Simulation summary

crystal & symmetry & case & functional & electron affinity χ [eV] \\
\hline
CdPb4STe4(11-20) surface & R-3m & thickness t = 6.6 Å & HSE06 & 4.16 \\